First-principles data

According to HSE06, Sc on Si's site in Si2N2O [Cmc21] (charge 0, spin 1/2, about C1 symmetry, nucleus: N with 3 Si at 1.72 to 1.73 Å, 2.76 Å from the atom with the most spin) has a ¹⁴N principal hyperfine coupling constant (smallest in magnitude) of -0.88 MHz, a ¹⁴N principal hyperfine coupling constant (middle by magnitude) of -1.07 MHz, a ¹⁴N HFC tensor principal value of greatest magnitude of 5.91 MHz and a core contribution to A_iso(¹⁴N) of -2.19 MHz. At the HSE06 level, Si on B's site next to a vacancy of B in h-BN [P63/mmc] (at the measured lattice, charge -3, spin 1/2, about C1 symmetry, nucleus: N with 2 B at 1.38 to 1.39 Å, 2.56 Å from the atom with the most spin) shows a ¹⁴N principal hyperfine coupling constant (smallest in magnitude) of 6.61 MHz, a ¹⁴N principal hyperfine coupling constant (middle by magnitude) of 6.70 MHz, a ¹⁴N HFC tensor principal value of greatest magnitude of 9.47 MHz and a core contribution to A_iso(¹⁴N) of -0.68 MHz. According to HSE06, Ru on Al's site in wurtzite AlN [P63mc] (charge -2, spin 3/2, about C3v symmetry, nucleus: N with 4 Al at 1.88 to 1.90 Å, 3.35 Å from the atom with the most spin) has a ¹⁴N principal hyperfine coupling constant (smallest in magnitude) of 1.12 MHz, a ¹⁴N principal hyperfine coupling constant (middle by magnitude) of 1.12 MHz, a ¹⁴N HFC tensor principal value of greatest magnitude of 1.92 MHz and a core contribution to A_iso(¹⁴N) of -0.13 MHz. At the HSE06 level, a complex of Li at the Ga position and H in an interstitial position in GaN (charge 0, spin 1/2, about Cs symmetry, nucleus: N with 3 Ga at 1.94 to 1.98 Å and 1 Li at 2.12 Å, with the most spin) shows a ¹⁴N principal hyperfine coupling constant (smallest in magnitude) of -10.4 MHz, a ¹⁴N principal hyperfine coupling constant (middle by magnitude) of -10.5 MHz, a ¹⁴N HFC tensor principal value of greatest magnitude of 95.7 MHz and a core contribution to A_iso(¹⁴N) of -35.8 MHz. According to HSE06, a complex of N at the O position and Cu in an interstitial position in corundum (Al2O3) (charge -1, spin 1/2, about C1 symmetry, nucleus: N with 4 Al at 1.86 to 2.01 Å and 1 Cu at 1.93 Å, part of the defect, 3.79 Å from the atom with the most spin) (remark: this charge is never the stable one) has a ¹⁴N principal hyperfine coupling constant (smallest in magnitude) of 3.76 MHz, a ¹⁴N principal hyperfine coupling constant (middle by magnitude) of 3.87 MHz, a ¹⁴N HFC tensor principal value of greatest magnitude of 5.67 MHz and a core contribution to A_iso(¹⁴N) of -0.21 MHz. At the HSE06 level, a complex of Al at the Si position and Ti at the Si position in beta-Si3N4 [P6_3/m] (charge 0, spin 1/2, about C1 symmetry, nucleus: N with 3 Si at 1.74 to 1.76 Å, 2.86 Å from the atom with the most spin) shows a ¹⁴N principal hyperfine coupling constant (smallest in magnitude) of 0.37 MHz, a ¹⁴N principal hyperfine coupling constant (middle by magnitude) of 0.37 MHz, a ¹⁴N HFC tensor principal value of greatest magnitude of 16.4 MHz and a core contribution to A_iso(¹⁴N) of -5.21 MHz. At the HSE06 level, a complex of C at the O position and N at the O position in monoclinic ZrO2 [P2_1/c] (charge +2, spin 1/2, on the O site with 3 Zr at a mean 2.09 Å and the O site with 3 Zr at a mean 2.09 Å, about C1 symmetry, nucleus: N with 1 C at 1.23 Å and 3 Zr at 2.28 to 2.66 Å, part of the defect, 1.23 Å from the atom with the most spin) shows a ¹⁴N principal hyperfine coupling constant (smallest in magnitude) of -9.20 MHz, a ¹⁴N principal hyperfine coupling constant (middle by magnitude) of -10.8 MHz, a ¹⁴N HFC tensor principal value of greatest magnitude of 19.7 MHz and a core contribution to A_iso(¹⁴N) of -8.65 MHz. At the HSE06 level, a complex of F at the O position and N at the O position in cubic Y2O3 [Ia-3] (charge -1, spin 1/2, about C1 symmetry, nucleus: N with 4 Y at 2.22 to 2.29 Å, part of the defect, 4.83 Å from the atom with the most spin) (remark: this charge is never the stable one) shows a ¹⁴N principal hyperfine coupling constant (smallest in magnitude) of 0.15 MHz, a ¹⁴N principal hyperfine coupling constant (middle by magnitude) of 0.17 MHz, a ¹⁴N HFC tensor principal value of greatest magnitude of 0.27 MHz and a core contribution to A_iso(¹⁴N) of 0.01 MHz.